DFT results

Co3Ge2SiTi3 [P3, trigonal], neutral Si-on-Ge antisite (SiGe) (next to 6 Co and 3 Ti), 27-atom simulation cell, with respect to the elemental phases; PW91 (remark: doubtful: it includes the strain energy of another functional's geometry); ΔEf -0.75 eV
ordered Ge0.5Si0.5O2 [Cmmm, orthorhombic], neutral Ge vacancy (VGe), 24-atom simulation cell, with respect to the elemental phases; DFT-PBE; ΔEf 10.13 eV
CdMoO6Sn [P312, trigonal], neutral interstitial Li atom (Li(i)), 27-atom simulation cell, with respect to the elemental phases; DFT-PBE; ΔEf -2.49 eV
ordered Sn0.8Ge0.2Se0.2Te0.8 [Cm, monoclinic], neutral Sn vacancy (VSn) (site 3 of 4), 30-atom simulation cell, with respect to the elemental phases; PET-OMAD-S (machine-learned potential); ΔEf 0.62 eV
wurtzite cadmium telluride [P63mc, hexagonal], neutral Cd vacancy (VCd), cadmium-rich, 36 atoms/cell; DFT-r2SCAN; ΔEf 2.97 eV
GeSi5N8 [R-3m], neutral Si vacancy (4-fold site), 28-atom cell, from the pure elements; SevenNet-l3i5 (machine-learned potential); ΔEf 9.75 eV
Ti [P6/mmm], neutral H interstitial, 36-atom cell, from the pure elements; DFT-r2SCAN; ΔEf -0.55 eV
Al4CoIr [P4/mmm, tetragonal], neutral Ir vacancy (VIr), 24-atom simulation cell, with respect to the elemental phases; PET-MAD-S 1.6 (machine-learned potential); ΔEf 3.21 eV
AgBr2Cu [P-4m2, tetragonal], neutral Br vacancy (VBr), 32-atom simulation cell, with respect to the elemental phases; DFT-PBEsol; ΔEf 2.00 eV
ordered Sn0.5Ge0.5S0.5Se0.5 [Pm, monoclinic], neutral S vacancy (VS) (next to 1 Ge and 2 Sn), 32-atom simulation cell, with respect to the elemental phases; DFT-PBEsol (remark: doubtful: it includes the strain energy of another functional's geometry); ΔEf 2.24 eV
ordered Ge0.0625Si0.9375 [Cm, monoclinic], neutral Si vacancy (VSi) (site 8 of 15), silicon-rich, 48 atoms/cell; MS2 (remark: doubtful: it includes the strain energy of another functional's geometry); ΔEf 3.52 eV
MgCuAl2 [Cmcm], neutral Mg-on-Cu antisite, 32-atom cell, from the pure elements; MACE-MPA-0 (machine-learned potential); ΔEf 1.81 eV